A C atom (in C2H6Al; bonded to 3 H and Al; one of 2 alike) of reacted AlMe3 (split into C2H6Al (on O) and CH3 (on Si)) on non-crystalline SiO₂ carrying 4.1 OH per nm² of surface (0.69 nm⁻² coverage) was studied in PBEsol ΔSCF on r2SCAN+rVV10 geometries (remark: not checked against measurements; one small patch, and a learned potential made the glass; the surface is metastable, as it has a lower form; other products may be lower), where its C 1s core-level shift (CLS) referenced to C coordinated by 3 H and Al in the free AlMe3 molecule equals -0.65 eV.